Calculated properties

Within r2SCAN-D4//ωB97X-D3(BJ), the gas-phase dissociative electron attachment e⁻ + AlMe2(GeH3) → AlMe(GeH3) + CH3⁻ (remark: not checked against measurements) is found to have a thermodynamic threshold (T = 0 K) of 3.31 eV.
The etch step F2(g) → F (on a further H) + F (on a further N), with the surface's N-H parted, which frees HF (the first reaction of F2 near the Si-N back bond of (*N)3SiF) on amorphous Si3N4 with 4.3 F and 4.3 NH per nm² (at a site with one N that starts bonded to Si at 1.74, Si at 1.77 and Si at 1.79 Å, 1.16 nm² cell) was studied in HSE06-D3(BJ)//r2SCAN+rVV10 (remark: not checked against measurements; one patch of a glass that a learned potential made; one site of one small amorphous model; the surface is metastable, as it has a lower form), where its energy change on adsorption of the intact reactant (negative if bound) equals 0.11 eV.
Within r2SCAN+rVV10, Al-doped polar orthorhombic HfO₂ (Pca2₁) with Al on 6.25% of cation sites, compensating vacancies on 1.56% of O sites, and the dopants filling adjacent cation planes normal to b in turn (Hf₃₀Al₂O₆₃ supercell, cell shape and volume relaxed to zero stress) is found to have an average dynamical charge of Al, Born (transverse) of 3.28 e, an average dynamical charge of Hf, Born (transverse) of 5.15 e and an average dynamical charge of O, Born (transverse) of -2.56 e.
HCl-adsorbed InP(110) (surface density 2.0 HCl nm⁻², no preadsorbed species) (1.47 nm² surface cell) was studied in HSE06//r2SCAN+rVV10 (remark: r2SCAN+rVV10 missed its lab check on level shifts), where its E_v of the slab's upper half relative to E_vac equals -6.40 eV and its local LUMO energy in the slab's upper half (vacuum level as zero) equals -4.52 eV.
The S–vacancy complex in palladium [Fm3̄m] (equilibrated vacancies, P_H₂S = P_H₂ = 1 bar, provided no compound phase forms) was studied in r²SCAN (remark: not checked against measurements; run without spin, though r2SCAN would give the crystal moments), where its log10 of the sulfur solubility (atoms per host atom) at 100 °C equals -3.9, its log10 of the sulfur solubility (atoms per host atom) at 400 °C equals -2.7 and its log10 of the sulfur solubility (atoms per host atom) at 800 °C equals -2.0.
Within HSE, Cl on Se's site in GeAsSe [Pnna] (remark: a charge may not be stable; this method missed its lab check on levels) is found to have an emission FWHM at 300 K for hole capture in charge state 0 of 0.43 eV.
Hf₀.₅Zr₀.₅O₂:Ga (Pca2₁, 12.5% cation-site substitution, 3.12% of O sites vacant for charge balance) (one Hf₁₄Zr₁₄Ga₄O₆₂ quasi-random supercell as a single-domain (111) film, equibiaxial strain of +2%, Voigt axes set with 1 on the long axis and 3 on the polarization vector counted from the fluorite structure) was studied in r²SCAN (remark: not checked against measurements; the polar phase is strongly distorted), where its piezoelectric strain coefficient d33,f of a clamped thin film, normal to the film plane equals 0.61 pm/V.
the splitting of the silicon model compound SiHF₂-SiH₃ at the Si-Si bond by HF in water (3 extra explicit H2O, [etchant] = 1 M, associative pathway) was studied in ωB97M-V/C-PCM//B3LYP-D4 (remark: this method missed its lab check), where its free energy of activation ΔG_act (25 °C, max. rise from reactants or any prior minimum) equals 88.5 kJ/mol and its log10 k (Eyring, per bond, k in s⁻¹, 25 °C, 1 M etchant) equals -2.7.